Computed values

Calculations on BaSrO4 (C2/m, no. 12) (1/1 superlattice) with rSCAN (remark: doubtful: the cells may differ in a second way, such as a distortion that only some of them made, so their differences needn't come from the stated change) yield a computed energy gap of 2.9 eV.